DFT results

tetragonal In2S2Se in #109, Po_S, sublattice concentration 1/16 by vdW-DF-C09 (remark: doubtful: it includes the strain energy of another functional's geometry) => substitution energy E_sub 1.11 eV
fluorite-type Sn2Pt, Y_Pt, sublattice concentration 1/8 by r²SCAN+SOC (remark: doubtful: it includes the strain energy of another functional's geometry) => substitution energy E_sub 2.04 eV
trigonal NbZr4HfN6 in #156, O_N (site 5 of 6), sublattice concentration 1/18 by DFT (r2SCAN) => substitution energy E_sub -1.40 eV
InAl3P2As2 in Cm, Sb substituting for P (next to 3 Al and 1 In), 1 in 8 by DFT (r2SCAN) => substitution energy E_sub 1.05 eV
ε-InSe, Sn_Se (site 1 of 2), sublattice concentration 1/16 by MACE-MPA-0 (machine-learned potential) (remark: doubtful: it includes the strain energy of another functional's geometry) => substitution energy E_sub 2.00 eV
La3RhPt2In3 in P31m, Al substituting for In, 1 in 9 by hybrid DFT (HSE06) => substitution energy E_sub -0.20 eV
trigonal SnAlO3 in #162, Ge_Al, sublattice concentration 1/6 by WC (remark: doubtful: it includes the strain energy of another functional's geometry) => substitution energy E_sub 4.12 eV
β-HfMo2O8 in C2/c, Zr substituting for Hf, 1 in 4 by r²SCAN+rVV10 (remark: doubtful: it includes the strain energy of another functional's geometry) => substitution energy E_sub 0.14 eV
rock-salt TaC in #225, Na_Ta, sublattice concentration 1/27 by PET-OMat-S (machine-learned potential) => substitution energy E_sub 3.05 eV
orthorhombic ordered Hg0.25Zn0.75Te in #31, Ag_Hg, sublattice concentration 1/4 by hybrid DFT (HSE06) (remark: doubtful) => substitution energy E_sub 0.94 eV
BaZrO3 in I4/mcm, Co substituting for Zr, 1 in 6 by BEEF-vdW (remark: doubtful: it includes the strain energy of another functional's geometry) => substitution energy E_sub 8.99 eV
triclinic AlGa2B3As6 in #1, Te_As (site 5 of 6), sublattice concentration 1/24 by DFT-PBEsol (remark: doubtful: it relaxed to a cell whose proportions differ from the given one's by over 8%) => substitution energy E_sub 1.30 eV
Nb6CrGa2 in P31m, Cd substituting for Ga, 1 in 6 by DFT (r2SCAN) => substitution energy E_sub 2.16 eV
double perovskite BiLuSr2O6, Hf_Lu, sublattice concentration 1/4 by WC (remark: doubtful: it includes the strain energy of another functional's geometry) => substitution energy E_sub -1.26 eV
hexagonal Bi3Se3O in #176, H_O, sublattice concentration 1/4 by SevenNet-0 (machine-learned potential) => substitution energy E_sub 2.72 eV
Zr2Ni12Si7 in P-3, As substituting for Si (6-fold site), 1 in 14 by DFT (r2SCAN) => substitution energy E_sub 0.38 eV
tetragonal Al5Ag in #123, Ga_Al (site 1 of 3), sublattice concentration 1/20 by DFT (r2SCAN) => substitution energy E_sub 0.19 eV
orthorhombic ZnAu3Ba4 in #25, In_Zn, sublattice concentration 1/4 by DFT (r2SCAN) => substitution energy E_sub -0.53 eV
monoclinic Sn2InPd3 in #12, Cd_In, sublattice concentration 1/6 by hybrid DFT (HSE06) => substitution energy E_sub 0.46 eV
tetragonal TiSrO3 in #140, Re_Sr, sublattice concentration 1/8 by optB88-vdW (remark: doubtful: it includes the strain energy of another functional's geometry) => substitution energy E_sub 11.05 eV
orthorhombic LiRb2As in #63, Cd_Li, sublattice concentration 1/8 by vdW-DF-cx (remark: doubtful: it includes the strain energy of another functional's geometry) => substitution energy E_sub 0.80 eV
fergusonite LuNbO4 in C2/c, Mn substituting for Lu, 1 in 4 by DFT (r2SCAN) => substitution energy E_sub 6.39 eV
monoclinic Pt3Si, Al_Si, sublattice concentration 1/8 by MACE-MPA-0 (machine-learned potential) => substitution energy E_sub -0.67 eV
monoclinic Si2CN4 in #7, Cr_Si, sublattice concentration 1/8 by DFT (r2SCAN) => substitution energy E_sub 2.91 eV
cubic RhRuMgSi in #216, Sn_Si, sublattice concentration 1/8 by PET-OMAD-S (machine-learned potential) => substitution energy E_sub 1.13 eV
cubic Cu3Ru4O12 in #204, P_O, sublattice concentration 1/24 by hybrid DFT (HSE06) => substitution energy E_sub 1.60 eV
Ba2InSbSe5 in P21, Br substituting for Se (next to 1 In and 2 Sb), 1 in 20 by hybrid DFT (HSE06) (remark: doubtful: it includes the strain energy of another functional's geometry) => substitution energy E_sub 0.10 eV
tetragonal AgPdZr in #129, Mo_Zr, sublattice concentration 1/8 by DFT (LDA) (remark: doubtful: it includes the strain energy of another functional's geometry) => substitution energy E_sub 1.13 eV
orthorhombic ordered PbSe0.4Te0.6 in #69, In_Pb (next to 5 Se and 1 Te), sublattice concentration 1/15 by hybrid DFT (HSE06) (remark: doubtful: it includes the strain energy of another functional's geometry) => substitution energy E_sub 0.63 eV
monoclinic Al5Au7 in #12, Tl_Al (12-fold site), sublattice concentration 1/15 by hybrid DFT (HSE06) => substitution energy E_sub 1.66 eV
cubic AlMnNb6 in #200, Cr_Mn, sublattice concentration 1/4 by MACE-MPA-0 (machine-learned potential) => substitution energy E_sub 0.44 eV
hexagonal Fe6MgP4 in #187, As_P (6-fold site), sublattice concentration 1/12 by hybrid DFT (HSE06) (remark: doubtful: it includes the strain energy of another functional's geometry) => substitution energy E_sub 1.05 eV